With PBE+D3(BJ), we obtain for Na₂Au₂PbGe (Cm, #8) (+1.5% equibiaxial strain in (001)) an average DOS within approximately ±0.2 eV of the Fermi level of 0.279 states/eV per atom.
With DFT (PBE), we obtain for Sr₂TiNbO₆ (P4/mmm, #123) (+0.75% equibiaxial strain in (001)) an average DOS within approximately ±0.2 eV of the Fermi level of 0.208 states/eV per atom, an energy relative to the unstrained structure of 1.448 meV per atom and an average in-plane normal stress (+ tensile, − compressive) of 2.682 GPa.
With DFT (PBEsol), we obtain for Ni₈CO (P4/mmm, #123) (under uniaxial strain of +3% in the [001] direction, other dimensions fixed) an average DOS within approximately ±0.2 eV of the Fermi level of 1.387 states/eV per atom, a near-EF spin polarization of -46.37 %, a maximum atom-resolved spin moment of 0.672 Bohr magnetons, an energy relative to the unstrained structure of 9.889 meV per atom and a uniaxial stress (tension positive) of 9.703 GPa.
Calculations on Li2PbNAs (P4/mmm) (+0.5% biaxial strain in the (001) plane) with DFT-LDA yield an average DOS within approximately ±0.2 eV of the Fermi level of 0.506 states/eV per atom, an energy relative to the unstrained structure of 0.383 meV per atom and an average in-plane normal stress (+ tensile, − compressive) of 0.812 GPa.
Calculations on SrPt2As2 (P4/nmm) with DFT (PBE) yield an average DOS within approximately ±0.2 eV of the Fermi level of 0.629 states/eV per atom.
With PBE+SOC, we obtain for TiW (Cmmm) an average DOS within approximately ±0.2 eV of the Fermi level of 1.367 states/eV per atom and an average vF of 3.828 10⁵ m/s.
With revPBE, we obtain for Au2AlSn (P-6m2) (-1.5% uniaxial strain along [0001]) an average DOS within approximately ±0.2 eV of the Fermi level of 0.297 states/eV per atom, an average vF of 10.56 10⁵ m/s, an energy relative to the unstrained structure of 0.977 meV per atom and a uniaxial stress (tension positive) of -1.291 GPa.
Calculations on W₂MoSi₆ (C2/m, #12) (ε_biax = +1% in the (010) plane, all other strains zero) with rev-vdW-DF2 yield an average DOS within approximately ±0.2 eV of the Fermi level of 0.093 states/eV per atom.
Calculations on In₂AlAsSb₂ (F222, #22) with DFT (PBEsol) yield an average DOS within approximately ±0.2 eV of the Fermi level of 0.405 states/eV per atom.
With DFT (PBEsol), we obtain for CeRh₂P₂ (P4/nmm, #129) (remark: doubtful) an average DOS within approximately ±0.2 eV of the Fermi level of 0.876 states/eV per atom.
Calculations on PbGeCSe (R3m) with rev-vdW-DF2 yield an average DOS within approximately ±0.2 eV of the Fermi level of 0.363 states/eV per atom and an average vF of 7.745 10⁵ m/s.
Calculations on triiron silicide (Pm3̄m, #221) with DFT (PBE) yield an average DOS within approximately ±0.2 eV of the Fermi level of 0.741 states/eV per atom, an average vF of 2.402 10⁵ m/s, a near-EF spin polarization of -63.86 % and a maximum atom-resolved spin moment of 2.118 Bohr magnetons. Experiment gives Fe3Si (Cu2MnAl type, Fm-3m) an ordered moment of 2.15 μB (for Fe, Fe II site).
With DFT-LDA, we obtain for AuBiH₄ (Cmmm, #65) (pressure: 4 GPa) an average DOS within approximately ±0.2 eV of the Fermi level of 0.223 states/eV per atom.
Calculations on HfWTi₃C₅ (R3m, #160) (+3% uniaxial deformation along [0001]) with DFT (PBEsol) yield an average DOS within approximately ±0.2 eV of the Fermi level of 0.208 states/eV per atom, an energy relative to the unstrained structure of 12.81 meV per atom and a uniaxial stress (tension positive) of 13.42 GPa.
Calculations on Nb (Im-3m) with DFT (PBEsol) yield an average DOS within approximately ±0.2 eV of the Fermi level of 1.503 states/eV per atom and an average vF of 5.656 10⁵ m/s.
With DFT (PBEsol), we obtain for ZrTaWSi6 (P2) an average DOS within approximately ±0.2 eV of the Fermi level of 0.306 states/eV per atom.